Relaxed structures from a DFT study of randomly placed Sn atoms on Si sites in NiSi (Pnma); 3.1 per 100 lattice sites, or 6% of the Si sites

They can include metastable forms, forms that only their symmetry keeps from distorting, and reference structures, such as a clean host or a free molecule. Many lattices were held, and may come from another functional. Learned potentials proposed many of the starting structures, and made any amorphous part.

A periodic cell (96 Ni, 90 Si and 6 Sn atoms), relaxed in PBEsol with the lattice free:
192
Lattice="-0.0064 6.7001 -11.1703 -10.3469 -6.6972 -5.5893 -10.3384 6.6951 5.5763" pbc="T T T"
Ni -10.439 -0.856 -15.04
Si -12 0.85 -14.482
Si -13.832 2.531 -13.501
Si -8.764 2.56 -13.476
Ni -10.341 0.856 -12.932
Ni -15.492 4.171 -12.906
Ni -10.332 4.228 -12.94
Ni -5.098 4.159 -12.938
Ni -12.846 0.828 -12.258
Ni -7.784 0.845 -12.168
Ni -12.908 4.197 -12.232
Ni -7.705 4.163 -12.242
Si -11.278 -0.858 -11.667
Si -11.315 2.534 -11.697
Si -6.075 2.486 -11.667
Si -11.307 5.828 -11.617
Si -6.052 5.793 -11.629
Si -16.482 5.852 -11.644
Si -9.464 4.121 -10.755
Si -4.192 4.133 -10.75
Si -9.444 -2.519 -10.686
Si -14.512 0.799 -10.73
Si -9.457 0.855 -10.702
Si -14.579 4.145 -10.722
Ni -18.373 5.829 -10.339
Ni -7.751 2.544 -10.176
Ni -7.867 5.669 -10.193
Ni -12.964 -0.876 -10.14
Ni -7.832 -0.826 -10.134
Ni -12.981 2.502 -10.134
Ni -2.6 5.845 -10.131
Ni -12.956 5.866 -10.12
Ni -10.41 -0.84 -9.452
Ni -15.469 2.389 -9.461
Ni -10.515 2.494 -9.514
Ni -5.086 5.75 -9.461
Ni -15.368 5.865 -9.485
Ni -10.382 -4.168 -9.406
Ni -5.202 2.521 -9.429
Ni -10.414 5.822 -9.442
Sn -17.149 4.186 -8.951
Sn -6.791 7.524 -8.975
Si -12.044 0.802 -8.872
Si -6.782 0.818 -8.893
Si -12.044 4.182 -8.867
Si -1.657 4.156 -8.856
Sn -17.214 7.472 -8.942
Si -12.011 -2.522 -8.846
Si -6.755 4.212 -8.846
Si -11.967 7.498 -8.832
Si -8.7 -0.824 -7.952
Si -13.859 -0.843 -7.922
Si -13.841 2.499 -7.897
Si -3.515 2.513 -7.919
Si -8.737 5.796 -7.929
Si -3.455 5.831 -7.905
Si -13.801 5.86 -7.88
Si -13.814 9.186 -7.924
Si -8.752 9.215 -7.91
Sn -8.735 2.521 -7.825
Si -19.181 5.834 -7.839
Ni -10.311 -2.482 -7.341
Ni -10.398 0.707 -7.327
Ni -5.12 0.843 -7.331
Ni -15.456 0.857 -7.322
Ni -5.092 4.199 -7.311
Ni -10.42 4.278 -7.309
Ni -15.387 7.493 -7.265
Ni -10.298 7.502 -7.343
Ni -5 7.536 -7.292
Ni -10.314 10.891 -7.348
Ni -15.382 4.195 -7.242
Ni -7.73 -2.451 -6.659
Ni -12.858 10.875 -6.678
Ni -12.898 -2.5 -6.644
Ni -7.65 0.704 -6.588
Ni -12.908 0.812 -6.644
Ni -18.111 4.166 -6.586
Ni -12.894 4.172 -6.624
Ni -2.535 4.151 -6.628
Ni -7.617 4.339 -6.565
Ni -12.864 7.543 -6.623
Ni -7.774 7.482 -6.628
Ni -7.732 10.822 -6.647
Si -11.286 -4.15 -6.063
Si -6.09 -0.837 -6.058
Si -11.308 2.485 -6.124
Si -6.081 2.522 -6.07
Si -6.114 9.145 -6.061
Si -11.275 9.198 -6.085
Si -11.277 12.571 -6.092
Si -11.311 -0.865 -6.016
Si -16.454 2.525 -6.046
Si -16.46 5.854 -6.04
Si -11.311 5.88 -6.022
Si -6.044 5.924 -6.034
Si -14.58 -2.458 -5.15
Si -9.469 -5.804 -5.113
Si -9.457 -2.456 -5.144
Si -14.595 0.845 -5.112
Si -9.395 0.811 -5.141
Si -4.262 0.863 -5.117
Si -14.57 4.175 -5.076
Si -9.4 4.212 -5.135
Si -4.237 4.182 -5.105
Si -14.579 7.527 -5.101
Si -9.478 7.49 -5.142
Si -9.472 10.807 -5.149
Ni -7.884 -4.032 -4.599
Ni -12.978 2.488 -4.563
Ni -7.765 2.527 -4.601
Ni -7.876 9.043 -4.601
Ni -12.961 9.187 -4.551
Ni -12.967 -4.156 -4.541
Ni -7.792 -0.871 -4.52
Ni -13.003 -0.826 -4.535
Ni -18.153 2.494 -4.536
Ni -2.646 2.503 -4.516
Ni -12.996 5.877 -4.539
Ni -7.789 5.917 -4.531
Ni -10.457 2.496 -3.977
Ni -10.41 9.167 -3.852
Ni -10.417 -4.136 -3.85
Ni -15.568 -0.829 -3.826
Ni -10.395 -0.819 -3.837
Ni -5.246 -0.716 -3.76
Ni -15.571 2.499 -3.841
Ni -5.226 2.521 -3.831
Ni -15.557 5.851 -3.843
Ni -10.406 5.861 -3.841
Ni -5.19 5.89 -3.841
Si -12.025 -2.479 -3.27
Si -12.023 0.832 -3.279
Si -6.819 0.833 -3.262
Si -17.194 4.191 -3.302
Si -11.992 4.185 -3.346
Si -6.786 4.253 -3.3
Si -12.017 7.525 -3.252
Si -6.804 -2.523 -3.245
Si -17.182 0.848 -3.239
Si -1.634 0.923 -3.175
Si -6.81 7.54 -3.229
Si -13.861 2.509 -2.354
Si -8.689 5.898 -2.356
Si -8.671 -0.853 -2.329
Si -13.876 -0.834 -2.316
Si -3.513 -0.797 -2.275
Si -19.022 2.544 -2.322
Si -3.539 2.52 -2.302
Si -13.859 5.856 -2.337
Si -8.733 9.146 -2.306
Sn -8.731 2.525 -2.227
Ni -15.502 4.176 -1.823
Ni -5.125 4.216 -1.75
Ni -10.375 0.705 -1.733
Ni -15.479 0.84 -1.744
Ni -5.137 0.868 -1.691
Ni -10.366 4.335 -1.726
Ni -10.319 7.524 -1.739
Ni -10.323 10.818 -1.743
Ni -12.781 4.175 -1.191
Ni -12.886 0.843 -1.078
Ni -18.084 0.87 -1.053
Ni -12.903 7.55 -1.051
Ni -7.632 0.7 -0.966
Ni -2.545 0.872 -1.011
Ni -7.663 4.376 -1.002
Ni -7.711 7.519 -1.03
Si -16.495 2.514 -0.499
Si -11.242 2.499 -0.525
Si -6.112 2.566 -0.46
Si -11.297 5.924 -0.427
Si -6.063 5.91 -0.436
Si -11.281 9.183 -0.441
Si -14.556 0.86 0.429
Si -9.407 0.788 0.455
Si -4.221 0.852 0.504
Sn -14.479 4.218 0.517
Si -9.446 4.273 0.459
Si -9.414 7.545 0.482
Ni -7.884 2.657 0.957
Ni -12.853 2.403 1.059
Ni -7.795 5.892 1.085
Ni -12.898 6.037 1.125
Ni -10.374 2.507 1.693
Ni -5.129 2.637 1.717
Ni -15.519 2.463 1.781
Ni -10.381 5.905 1.781
Si -11.973 4.202 2.28
Si -6.836 4.191 2.333
Si -8.679 5.859 3.298
Ni -10.274 7.569 3.859

A periodic cell (96 Ni, 90 Si and 6 Sn atoms), relaxed in PBEsol with the lattice free:
192
Lattice="-0.0025 -0.0049 -11.1579 -10.3159 -10.0787 -0.0064 -10.3179 10.0807 0.002" pbc="T T T"
Si -9.449 -9.225 -10.653
Si -14.546 -5.877 -10.697
Si -9.388 -5.89 -10.693
Si -14.493 -2.551 -10.686
Si -9.387 -2.505 -10.685
Si -4.237 -2.519 -10.675
Si -4.246 0.822 -10.681
Si -9.371 0.859 -10.694
Si -14.557 4.208 -10.673
Si -9.388 4.195 -10.69
Si -9.401 7.507 -10.662
Si -14.473 0.856 -10.619
Ni -12.885 -4.212 -10.177
Ni -12.881 -0.833 -10.157
Ni -7.791 -7.532 -10.086
Ni -7.789 -4.192 -10.13
Ni -2.635 -0.856 -10.107
Ni -7.786 -0.836 -10.109
Ni -7.779 2.521 -10.117
Ni -2.659 2.501 -10.115
Ni -12.925 2.55 -10.106
Ni -7.797 5.825 -10.101
Ni -12.972 5.868 -10.091
Ni -18.219 -0.822 -10.018
Ni -15.618 -4.195 -9.507
Ni -10.37 -7.561 -9.412
Ni -10.345 -4.214 -9.449
Ni -5.206 -4.185 -9.424
Ni -15.599 -0.863 -9.429
Ni -10.336 -0.799 -9.429
Ni -5.215 -0.844 -9.419
Ni -15.519 2.528 -9.398
Ni -10.341 2.532 -9.423
Ni -5.216 2.508 -9.434
Ni -10.376 5.853 -9.394
Ni -10.384 9.21 -9.421
Si -11.947 -5.925 -8.899
Si -6.791 -5.858 -8.88
Si -17.21 -2.531 -8.869
Si -11.847 -2.514 -8.914
Si -6.815 -2.519 -8.854
Si -1.658 0.823 -8.863
Si -11.909 0.894 -8.861
Si -11.984 7.545 -8.852
Si -6.815 0.837 -8.848
Si -17.15 0.853 -8.837
Si -11.96 4.202 -8.835
Si -6.819 4.172 -8.84
Si -8.664 -7.539 -7.9
Si -8.674 -4.201 -7.925
Si -8.661 -0.833 -7.901
Si -3.524 -0.846 -7.909
Si -13.82 2.539 -7.906
Si -8.657 2.513 -7.903
Si -3.52 2.486 -7.923
Si -8.672 5.841 -7.901
Si -13.835 5.882 -7.896
Sn -13.854 -4.203 -7.817
Si -19.023 -0.848 -7.845
Sn -13.838 -0.832 -7.786
Ni -10.275 -9.253 -7.362
Ni -10.303 -5.9 -7.389
Ni -15.629 -2.539 -7.286
Ni -10.231 -2.506 -7.315
Ni -5.12 -2.507 -7.332
Ni -5.131 0.835 -7.32
Ni -10.243 0.873 -7.309
Ni -15.512 0.967 -7.274
Ni -5.189 4.044 -7.286
Ni -15.416 4.223 -7.341
Ni -10.264 4.199 -7.324
Ni -10.293 7.529 -7.343
Ni -7.615 -5.841 -6.725
Ni -12.79 -6.046 -6.584
Ni -7.697 -2.52 -6.645
Ni -7.702 0.827 -6.627
Ni -2.567 0.82 -6.648
Ni -18.019 0.859 -6.627
Ni -12.768 1.008 -6.563
Ni -12.836 4.198 -6.642
Ni -7.707 4.169 -6.625
Ni -7.749 7.509 -6.646
Ni -12.872 7.556 -6.645
Ni -12.652 -2.503 -6.466
Si -11.26 -7.658 -6.069
Si -11.258 -4.213 -6.09
Si -6.073 -4.174 -6.071
Si -0.977 -0.851 -6.124
Si -16.426 -0.824 -6.074
Si -6.097 -0.844 -6.056
Si -6.109 5.809 -6.055
Si -11.268 5.87 -6.071
Si -11.193 -0.776 -6.034
Si -6.12 2.456 -6.003
Si -16.396 2.6 -6.027
Si -11.188 2.566 -6.023
Si -14.499 -2.585 -5.164
Si -14.512 4.268 -5.155
Si -14.528 -5.946 -5.122
Si -9.379 -2.497 -5.112
Si -4.239 -2.515 -5.121
Si -19.701 0.808 -5.142
Si -9.371 0.84 -5.082
Si -4.238 0.825 -5.106
Si -14.514 0.889 -5.087
Si -9.382 4.2 -5.109
Si -9.449 7.526 -5.146
Sn -9.389 -5.822 -5.029
Ni -7.772 -7.53 -4.579
Ni -18.13 -0.995 -4.638
Ni -7.797 5.859 -4.557
Ni -12.922 -4.241 -4.53
Ni -7.691 -4.055 -4.49
Ni -2.654 -0.863 -4.538
Ni -12.912 -0.785 -4.529
Ni -7.769 -0.847 -4.518
Ni -7.794 2.502 -4.508
Ni -2.635 2.469 -4.512
Ni -12.901 2.566 -4.519
Ni -12.947 5.897 -4.539
Ni -10.482 9.235 -3.97
Ni -15.475 -4.264 -3.88
Ni -15.405 -0.972 -3.903
Ni -15.412 2.682 -3.865
Ni -10.396 5.866 -3.865
Ni -10.454 -7.711 -3.815
Ni -5.184 -4.189 -3.845
Ni -10.432 -4.035 -3.759
Ni -10.349 -0.837 -3.827
Ni -5.195 -0.843 -3.836
Ni -10.345 2.54 -3.827
Ni -5.208 2.495 -3.823
Si -11.967 -5.91 -3.272
Si -6.802 -5.843 -3.273
Si -17.062 -2.612 -3.307
Si -12.01 -2.473 -3.265
Sn -17.005 0.831 -3.329
Si -6.806 0.828 -3.251
Si -11.938 0.866 -3.268
Si -11.963 4.232 -3.254
Si -6.799 4.189 -3.28
Si -11.994 7.55 -3.264
Si -6.777 -2.469 -3.206
Si -1.721 0.787 -3.235
Si -8.745 -7.508 -2.362
Si -8.698 5.81 -2.397
Si -13.773 -4.246 -2.341
Si -8.672 -4.165 -2.303
Si -3.528 -0.853 -2.296
Si -13.803 -0.819 -2.305
Si -8.663 -0.828 -2.298
Si -8.662 2.533 -2.303
Si -3.511 2.506 -2.308
Si -13.736 2.594 -2.332
Si -13.833 5.875 -2.314
Sn -19.096 -0.883 -2.23
Ni -10.29 -5.865 -1.753
Ni -15.341 -2.661 -1.828
Ni -5.105 4.175 -1.758
Ni -10.388 -9.155 -1.682
Ni -10.274 -2.483 -1.731
Ni -5.101 -2.523 -1.717
Ni -5.119 0.841 -1.732
Ni -10.259 0.866 -1.741
Ni -15.226 1.027 -1.677
Ni -15.431 4.206 -1.726
Ni -10.279 4.208 -1.737
Ni -10.379 7.394 -1.695
Ni -12.849 -5.896 -1.056
Ni -7.707 -5.893 -1.07
Ni -12.83 -2.516 -1.069
Ni -12.802 0.869 -1.051
Ni -7.696 4.214 -1.063
Ni -7.684 -2.505 -1.031
Ni -2.56 0.829 -1.035
Ni -7.686 0.854 -1.049
Ni -18.1 1.086 -0.967
Ni -12.853 4.225 -1.028
Ni -7.727 7.288 -1.04
Ni -12.874 7.54 -1.041
Sn -16.462 -0.836 -0.588
Si -11.223 -4.186 -0.511
Si -6.096 -4.206 -0.479
Si -0.962 -0.873 -0.481
Si -11.218 -0.815 -0.493
Si -6.09 -0.833 -0.468
Si -11.236 2.54 -0.47
Si -6.089 2.527 -0.48
Si -6.058 5.83 -0.489
Si -11.274 -7.517 -0.441
Si -16.381 2.562 -0.417
Si -11.277 5.822 -0.402

A periodic cell (96 Ni, 90 Si and 6 Sn atoms), relaxed in PBEsol with the lattice free:
192
Lattice="5.2079 0.0036 -11.2375 10.4192 6.618 5.618 5.214 -13.2489 0.007" pbc="T T T"
Si 6.138 -2.482 -10.77
Ni 7.774 -7.424 -10.177
Ni 7.729 -4.121 -10.166
Ni 7.772 -0.847 -10.178
Ni 10.367 -4.132 -9.46
Ni 5.164 -0.829 -9.478
Ni 10.35 -10.881 -9.437
Ni 10.312 -7.285 -9.424
Si 8.803 -9.101 -8.951
Si 13.927 -9.083 -8.927
Si 8.707 -5.741 -8.861
Si 8.745 -2.488 -8.878
Si 8.757 0.739 -8.841
Si 6.893 -7.463 -7.971
Si 12.082 -7.387 -7.969
Si 6.843 -4.139 -7.973
Si 12.094 -4.108 -7.963
Si 6.869 -0.86 -7.966
Si 12.09 -0.861 -7.999
Si 12.069 -10.806 -7.927
Sn 12.041 2.465 -7.86
Ni 10.491 -9.084 -7.406
Ni 15.567 -9.007 -7.368
Ni 15.702 -5.772 -7.364
Ni 10.46 -5.73 -7.375
Ni 5.24 -2.501 -7.381
Ni 10.459 -2.49 -7.373
Ni 5.258 0.782 -7.372
Ni 10.396 0.662 -7.323
Ni 7.971 -9.126 -6.786
Ni 13.045 -9.1 -6.715
Ni 7.849 -5.763 -6.688
Ni 13.079 -5.744 -6.67
Ni 7.839 -2.518 -6.676
Ni 13.078 -2.46 -6.668
Ni 7.853 0.783 -6.663
Ni 7.922 -12.267 -6.633
Ni 13.135 0.65 -6.607
Ni 13.146 4.277 -6.628
Si 9.48 -7.414 -6.162
Si 9.567 -10.748 -6.091
Si 14.65 -7.403 -6.114
Si 9.483 -4.127 -6.061
Si 14.701 -4.12 -6.07
Si 4.217 -0.849 -6.126
Si 9.462 2.47 -6.133
Si 14.678 2.471 -6.086
Si 14.746 5.816 -6.064
Si 9.465 -0.908 -6.034
Si 14.741 -0.878 -6.034
Si 11.379 -9.096 -5.185
Si 6.148 -5.771 -5.187
Si 11.368 -5.769 -5.196
Si 16.572 -5.804 -5.161
Si 6.135 -2.501 -5.177
Si 11.368 -2.488 -5.165
Si 16.603 -2.481 -5.154
Si 6.144 0.782 -5.179
Si 11.368 0.771 -5.159
Si 11.357 4.177 -5.207
Sn 6.221 -9.073 -5.054
Si 16.552 0.819 -5.144
Ni 12.989 -7.433 -4.621
Ni 18.233 -7.446 -4.595
Ni 7.868 -7.276 -4.553
Ni 18.2 -4.158 -4.585
Ni 7.773 -4.14 -4.563
Ni 12.986 -4.116 -4.57
Ni 7.791 -0.87 -4.594
Ni 2.546 -0.836 -4.578
Ni 7.769 2.456 -4.609
Ni 12.971 2.471 -4.596
Ni 7.884 -10.858 -4.535
Ni 12.989 -0.863 -4.537
Ni 10.324 -7.425 -4
Ni 15.479 -7.447 -3.962
Ni 5.063 -0.86 -3.971
Ni 10.396 -10.775 -3.9
Ni 5.159 -4.156 -3.866
Ni 10.405 -4.136 -3.865
Ni 15.6 -4.115 -3.88
Ni 15.603 -0.844 -3.856
Ni 10.4 2.475 -3.927
Ni 15.577 2.463 -3.876
Ni 5.092 -7.268 -3.802
Ni 10.379 -0.86 -3.844
Si 8.788 -9.088 -3.361
Si 13.998 -9.169 -3.328
Si 19.188 -5.792 -3.269
Si 13.988 -5.739 -3.298
Si 3.518 -2.502 -3.274
Si 8.802 -2.534 -3.261
Si 13.955 -2.484 -3.26
Si 3.546 0.789 -3.252
Si 8.808 0.843 -3.311
Si 13.964 0.815 -3.285
Si 13.998 4.095 -3.313
Si 8.792 -5.728 -3.221
Si 6.887 -10.777 -2.37
Si 6.859 -7.37 -2.373
Si 6.884 -4.138 -2.364
Si 12.109 -4.119 -2.359
Si 17.298 -4.111 -2.388
Si 1.651 -0.838 -2.364
Si 6.886 2.462 -2.415
Si 12.077 2.46 -2.403
Sn 12.038 -7.486 -2.258
Sn 17.234 -7.461 -2.259
Sn 6.809 -0.836 -2.258
Si 12.091 -0.829 -2.345
Ni 5.234 -9.089 -1.814
Ni 15.639 -2.468 -1.789
Ni 10.474 0.804 -1.751
Ni 15.669 0.802 -1.769
Ni 10.383 -9.276 -1.729
Ni 5.243 -5.724 -1.731
Ni 10.43 -5.66 -1.691
Ni 15.596 -5.655 -1.713
Ni 5.153 -2.629 -1.714
Ni 10.482 -2.492 -1.724
Ni 5.171 0.965 -1.713
Ni 10.389 4 -1.728
Ni 7.917 -9.046 -1.218
Ni 2.623 -2.474 -1.056
Ni 2.631 0.789 -1.06
Ni 13.048 0.86 -1.069
Ni 13.131 -9.3 -1
Ni 7.875 -5.754 -1.041
Ni 13.111 -5.676 -0.986
Ni 7.924 -2.616 -0.976
Ni 13.06 -2.472 -1.042
Ni 7.918 0.966 -1.004
Ni 13.111 3.968 -1.011
Si 14.671 -7.464 -0.489
Si 4.235 -7.387 -0.487
Si 9.504 -7.445 -0.493
Si 4.266 -0.837 -0.473
Si 9.472 -0.834 -0.451
Si 14.629 -0.783 -0.475
Si 9.369 -10.768 -0.41
Si 4.219 -4.164 -0.385
Si 9.521 -4.119 -0.355
Si 14.653 -4.09 -0.401
Si 9.558 2.423 -0.375
Si 14.716 2.438 -0.438
Si 6.143 -12.452 0.446
Si 16.585 -5.767 0.446
Si 11.367 -9.171 0.458
Sn 6.219 -9.077 0.532
Si 6.146 -5.758 0.451
Si 11.385 -5.779 0.495
Si 6.157 -2.526 0.461
Si 11.379 -2.476 0.477
Si 11.368 0.806 0.475
Si 6.151 0.854 0.464
Si 11.364 4.115 0.468
Ni 12.982 -7.49 1.037
Ni 7.771 -0.84 1.046
Ni 7.787 -10.927 1.147
Ni 7.871 -7.284 1.088
Ni 7.781 -4.16 1.097
Ni 12.974 -4.118 1.11
Ni 12.976 -0.81 1.079
Ni 7.825 2.461 1.063
Ni 12.97 2.462 1.076
Ni 10.392 -7.463 1.723
Ni 15.609 -7.428 1.724
Ni 5.179 -0.858 1.728
Ni 5.051 2.476 1.7
Ni 15.511 -4.263 1.832
Ni 10.419 -4.116 1.799
Ni 10.399 -0.853 1.764
Ni 10.385 2.462 1.788
Si 8.808 0.764 2.348
Si 8.815 4.172 2.329
Si 13.93 -5.847 2.363
Si 8.806 -5.74 2.406
Si 8.774 -2.488 2.364
Si 13.963 -2.458 2.355
Si 13.908 0.869 2.406
Si 12.072 -7.472 3.244
Si 12.122 -4.141 3.309
Si 12.084 -0.833 3.291
Si 12.074 2.483 3.286
Ni 15.684 -5.815 3.864
Ni 10.489 -2.497 3.878
Ni 10.469 0.805 3.89
Ni 10.475 4.13 3.872
Ni 13.062 -5.849 4.555
Ni 13.089 -2.471 4.576
Ni 13.03 0.84 4.585
Si 14.654 -4.182 5.109
